LaPt, (110) film, about 13 Å thick by GGA-PBEsol => density of states within about 0.2 eV of the Fermi energy 0.546 states/eV per atom
CaLa2Ni4Ga2 (C2/m), (010) surface, 8.3 Å film by r²SCAN => density of states within about 0.2 eV of the Fermi energy 0.803 states/eV per atom
(311)-oriented fcc Ir surface (Fm-3m), 13.9 Å film by r²SCAN => density of states within about 0.2 eV of the Fermi energy 1.075 states/eV per atom
(110)-oriented WPtNi surface (I4mm), 3.8 Å film by vdW-DF-C09 => density of states within about 0.2 eV of the Fermi energy 1.064 states/eV per atom
SrSn2Ge2 (P-3m1) by r²SCAN => density of states within about 0.2 eV of the Fermi energy 0.238 states/eV per atom
Rh2B, (001) film, about 8 Å thick, with Pd for the outermost Rh by r²SCAN => density of states within about 0.2 eV of the Fermi energy 0.666 states/eV per atom
(100)-oriented Co2NiAl surface (I-4m2), 3.6 Å film by PBEsol+SOC => density of states within about 0.2 eV of the Fermi energy 1.272 states/eV per atom, maximum atom-resolved spin moment 1.597 μ_B, largest orbital moment magnitude on any atom 0.067 μ_B
MgIr2Sn2 (P-3m1) by TM => density of states within about 0.2 eV of the Fermi energy 0.401 states/eV per atom
In2GaAs2Sb (P-3m1), (10-10) surface, 3.4 Å film by r²SCAN => density of states within about 0.2 eV of the Fermi energy 0.568 states/eV per atom
(001)-oriented LaPtAl surface (Pnma), 11.7 Å film by MS-PBEl => density of states within about 0.2 eV of the Fermi energy 0.724 states/eV per atom
(010)-oriented TiWNi2Si2 surface (P21/m), 7.2 Å film by GAM => density of states within about 0.2 eV of the Fermi energy 0.881 states/eV per atom
Ti2Au2C (R-3m), (10-11) surface, 10.5 Å film by r2SCAN+SOC => density of states within about 0.2 eV of the Fermi energy 0.524 states/eV per atom